Simulation summary

Task: estimate the r2SCAN+rVV10 result for NiTa2S5 (Cmcm, No. 63).
Answer: difference between the maximum and minimum plasma frequencies 0.86 eV